Calculated properties

Within RPBE//rev-vdW-DF2, the reaction Ru(C6H6)(tmm)(g) + 8 O3(g) → Ru(s) + C6H6(g) + 4 CO2(g) + 3 H2(g) + 8 O2(g) (tmm: trimethylenemethane) (remark: this method missed its lab check, putting depositions too far uphill) is found to have an electronic reaction energy of -29.05 eV, a reaction free energy with each gas at 1 bar (200 °C) of -33.93 eV, a reaction free energy with each gas at 1 bar (300 °C) of -34.87 eV and a reaction free energy with each gas at 1 bar (400 °C) of -35.80 eV.